compound	case	theory	remark	isotropic ¹⁹⁵Pt hyperfine coupling constant A_iso [MHz]
c-Si	platinum at an interstitial site (Pt_i), charge +1, spin 1/2, about C2h symmetry, nucleus: Pt with 6 Si at 2.38 to 2.43 Å, part of the defect, 2.38 Å from the atom with the most spin	DD-PBE0 on HSE06 geometries	transition-metal guests' couplings missed their lab check; probably depends on the cell's size; much of the isotropic part may be the PAW potential's error; the orbital term is left out, and may be large	-201